DFT results

Within PBEsol, Al₃Sc₂YN₆ in C2/m is found to have a formation enthalpy of -1.41 eV/atom.